At the r2SCAN level, NiCuSi₂ (space group Cmcm) shows an E_form of -0.2 eV/atom.

According to HSE06, Li₄MnSi₂O₇ (space group Cc) has a highest magnetic moment on any atom of 4.04 μ_B, a J_s of 0.40 T and a min(E_non-FM) − E_FM of -1 meV per magnetic atom.

At the PBEsol level, the (0001) Zr₈CoNi₅Pd₃Pb₈ surface (space group R3m) shows a surface formation energy of 1.6 J/m2.

At the HSE06 level, LiCaSi₂ (space group Pnma) shows a theoretical band gap of 0.0 eV.